## intermetallic Au5Al (#123), +0.8% biaxial strain in the (001) plane
hybrid DFT (HSE06) results
remark: doubtful: it relaxed to a cell whose proportions differ from the given one's by over 8%
calculated E_gap: 0.00 eV

## C6H4ClNO2 (#2), at 1.5 GPa
HSE06+D3 results
calculated E_gap: 4.39 eV

## C16H48Ge4Tl2P2 (P-1)
HSE06+D3 results
calculated E_gap: 4.30 eV

## C2 Cl4 N3 P1 (#63), -3% uniaxial strain along [001]
HSE06+D3 results
calculated E_gap: 4.95 eV

## GaS (gallium sulfide) (#194), started as NiAs type
DFT (r2SCAN) results
calculated E_gap: 0.00 eV
lab value: GaS (phase not stated): band gap 2.5 eV (indirect, bulk)

## BaScGeF (P4/nmm)
WC results
calculated E_gap: 0.58 eV

## NbAl2Co (I4/mmm), no spin
rMS-RPBEl results
calculated E_gap: 0.00 eV

## Pb2Zn3S5 (R3m), at 3 GPa
DFT (r2SCAN) results
calculated E_gap: 0.73 eV

## C23H12F3NO6Te4 (#2)
rVV10 results
calculated E_gap: 0.74 eV

## S3 Sn4 Te1 (#15), on the lattice of Pb4S3Te
DFT (PBEsol) results
calculated E_gap: 0.00 eV

## Li2ZnSi (F-43m)
hybrid DFT (HSE06) results
calculated E_gap: 0.54 eV

## LiCu3ZrTe4 (lithium copper zirconium telluride) (#215)
LAK results
calculated E_gap: 1.61 eV